DFT results

orthorhombic ordered PbZr$_{0.5}$Ti$_{0.5}$O$_{3}$ (Pmm2)
functional: PBE
remark: doubtful
m$_{e}$*: 1.15 m_0